{"formula": "α-cristobalite SiO₂(101) with 4.9 single Si-OH groups per nm²", "case": "reaction O-VO(OiPr)2* → O-VO(OH)(OiPr)* + MeCH=CH2 (alkene elimination; following O-H* + VO(OiPr)3 → O-VO(OiPr)2* + iPrOH; the grafted V is bonded to one O of the surface), slab model with a 1.63 nm² lateral cell", "xc": "r2SCAN+rVV10", "O–H distance for the bond formed in the reaction, in the product [angstrom]": 0.97}